Simulation summary

HSE06 ΔSCF on r2SCAN+rVV10 geometries run on a-SiO2 functionalized with OH at 4.1 groups/nm², C atom (in C3H9HfNO; bonded to 2 H, N and C) of the adsorbed product of the step (O)2Hf(NEtMe)2* + H2O → (O)2Hf(NEtMe)(OH)* + HNEtMe (earlier: Hf(NEtMe)4 binds at O-H and loses NEtMe as HNEtMe, then the grafted group loses NEtMe as HNEtMe to another O-H), surface concentration Γ = 0.69 nm⁻² (remark: its lab check passed, but had no case like this; one small patch, and a learned potential made the glass; the surface is metastable, as it has a lower form; the product may have lower forms) finished: C 1s binding energy (referenced to the vacuum level of the adsorbate-free surface, calibrated to one measured line) = 290.93 eV
HSE06 ΔSCF on r2SCAN+rVV10 geometries run on clean (-111)-oriented monoclinic HfO2 surface, C atom (in C6H16NSi; bonded to 3 H and C; one of 4 alike) of reacted SiH3(NiPr2) (split into C6H16NSi (on O) and H (on Hf)), surface concentration Γ = 0.76 nm⁻² (remark: its lab check passed, but had no case like this; other products may be lower) finished: C 1s binding energy (referenced to the vacuum level of the adsorbate-free surface, calibrated to one measured line) = 290.09 eV
HSE06 ΔSCF on r2SCAN+rVV10 geometries run on Al2O3(0001) (α phase, clean surface), C atom (bonded to 2 O and C, and to O of the surface) of intact adsorbed CF3COOH, surface concentration Γ = 0.73 nm⁻² (remark: its lab check passed, but had no case like this; at best metastable, as a reacted form is lower; a bond of the surface opens) finished: C 1s binding energy (referenced to the vacuum level of the adsorbate-free surface, calibrated to one measured line) = 294.98 eV
RPBE ΔSCF on r2SCAN+rVV10 geometries run on 0.5 ML O(3-fold hollow)/Mo(110)-(2×1), C atom (bonded to O and Ru) of intact adsorbed tricarbonyl(1,3-cyclohexadiene)ruthenium, surface concentration Γ = 0.89 nm⁻² (remark: its lab check passed, but had no case like this; at best metastable, as a reacted form is lower) finished: binding energy of the C 1s photoemission line (zero at the Fermi level, calibrated using one measured line) = 286.26 eV
PBEsol ΔSCF on r2SCAN+rVV10 geometries run on bare C54-TiSi2(001), C atom (bonded to H and 2 C; one of 5 alike) of intact adsorbed aniline, coverage 0.64 per nm² (remark: its lab check passed, but had no case like this; the thin slab distorts; the surface is metastable, as it has a lower form; a bond of the surface opens) finished: binding energy of the C 1s photoemission line (zero at the Fermi level, calibrated using one measured line) = 284.75 eV
r2SCAN ΔSCF on r2SCAN+rVV10 geometries run on clean (100) surface of silicon with p(2×2) ordering of buckled dimers, C atom (in C2H5; bonded to 2 H and C, and to Si of the surface) of reacted AlEt3 (split into C4H10Al (on Si) and C2H5 (on Si)), surface concentration Γ = 0.85 nm⁻² (remark: its lab check passed, but had no case like this; other products may be lower) finished: C 1s binding energy (referenced to the vacuum level of the adsorbate-free surface, calibrated to one measured line) = 288.97 eV
RPBE ΔSCF on r2SCAN+rVV10 geometries run on Ru(0001), with a quarter layer of O in hcp hollows (2×2), C atom (in C9H15Pt; bonded to 3 H and Pt; one of 3 alike) of the adsorbed product of the step Pt(MeCp)Me3 → C9H15Pt* + H* (Pt(MeCp)Me3 dissociates at a C-H bond of the ring's methyl), coverage 0.99 per nm² (remark: its lab check passed, but had no case like this; the product may have lower forms; a charge-transfer final state, so the main line may lie higher) finished: binding energy of the C 1s photoemission line (zero at the Fermi level, calibrated using one measured line) = 284.08 eV
r2SCAN ΔSCF on r2SCAN+rVV10 geometries run on bare a-InGaZnO4 surface, C atom (bonded to 3 H and In; C-In 2.16 Å) of intact adsorbed (3-dimethylaminopropyl)dimethylindium, surface concentration Γ = 0.86 nm⁻² (remark: its lab check passed, but had no case like this; one small patch, and a learned potential made the glass; partly dissociated, with a bond stretched by over 18%; at best metastable, as a reacted form is lower) finished: C 1s binding energy (referenced to the vacuum level of the adsorbate-free surface, calibrated to one measured line) = 290.11 eV
RPBE ΔSCF on r2SCAN+rVV10 geometries run on adsorbate-free Ir(111), C atom (in C14H17Ru; bonded to 3 C, and to Ir of the surface) of reacted Ru(EtCp)2 (split into C14H17Ru (on Ir) and H (on Ir)), surface concentration Γ = 0.98 nm⁻² (remark: its lab check passed, but had no case like this; other products may be lower) finished: binding energy of the C 1s photoemission line (zero at the Fermi level, calibrated using one measured line) = 284.36 eV